DFT results

compound, symmetry, case, method, remark, result
VSe2, -, sheet, DFT (r2SCAN), -, density of states within about 0.2 eV of the Fermi energy 0.432 states/eV per atom; spin polarisation near the Fermi level 82.17 %; maximum local spin moment 1.296 μB
ordered SnSe0.75Te0.25, Pm, -, DFT (LDA), -, directionally averaged hole effective mass (harmonic mean) 0.313 m₀
LiSbSe2, R-3m, -, DFT (LDA), -, conduction-band effective mass 0.16 m₀
Cr2Br5, C2/c, -, DFT-PBE, doubtful: the gap is so narrow that the bands may be inverted, conduction-band effective mass 1.12 m₀
BaMgBiCl, P4/nmm, -, RPBE, -, lowest zone-centre optic mode frequency (negative when imaginary) -43.83 1/cm
Rb6GaAlO6, Cm, "(001) biaxial strain, ε∥ = -3.6%, ε⊥ = 0", DFT-PBE, -, computed VBM–CBM gap 2.78 eV
Nb2WMoSe8, Pmm2, -0.75% strain applied along the [001] axis, r2SCAN+D3(BJ), "doubtful: the average over energy may be far from the value at the Fermi level itself, and can even change the other way", density of states within about 0.4 eV of the Fermi energy 0.436 states/eV per atom
spinel CoCr2O4, -, -, PBE+U, -, "computed Eg sampled on the k-grid (possibly larger than the full-zone gap, set to 0 when less than 0.1 eV) 2.60 eV"